1. reaction Mo((CH3)3CN)2Cl2(g) + 2/3 BH3(g) → Mo(s) + 2 CH3C(CH2)CH3(g) + 2/3 BCl3(g) + 2 H2(g) + N2(g): CCSD(T) with measured sublimation enthalpies ΔH(298 K) of reaction -0.06 eV
2. process that consumes W(C6H6)2(g), 2 SiHCl3(g) and 2 H2(g) to deposit WSi2(s) and evolve 2 C6H6(g) and 6 HCl(g): ωB97M-V with measured sublimation enthalpies and rev-vdW-DF2's formation energy of the solid (remark: this method missed its lab check) ΔH(298 K) of reaction 0.75 eV